DFT results

Task: estimate the DFT (PBEsol) result for the LaNi4Si2 (101) surface (I4/mcm) (7.7 Å thick film).
Answer: work function 3.8 eV

Task: estimate the WC result for the (100) surface of CaRu2As2 (I4/mmm) (8.3 Å film).
Answer: work function 4.2 eV

Q: What does DFT (LDA) give for a (100) film of Sr2Pd2Bi3 (about 11 Å thick (on the ordered crystal's own axes), with As for the outermost Bi)?
A: The work function is 2.9 eV.

Q: What does DFT (PBEsol) give for the K3ReH6 (110) surface (Fm-3m) (6.0 Å thick film)?
A: The work function is 2.0 eV.

Task: estimate the DFT (PBEsol) result for the Zr2Ti2BiSb (100) surface (I4mm) (7.9 Å thick film).
Answer: work function 3.9 eV

Task: estimate the MS1 result for the (110) surface of Ba2Zn (I4/mmm) (14.3 Å film).
Answer: work function 2.4 eV

Q: What does DFT (r2SCAN) give for a (10-10)-oriented slab of CaLa2Te3 (approx. thickness: 12 Å, orientation: {211} (parent cubic basis))?
A: The work function is 3.2 eV.

Q: What does DFT (PBEsol) give for the NbWB (001) surface (Cmcm) (7.9 Å thick film)?
A: The work function is 4.0 eV.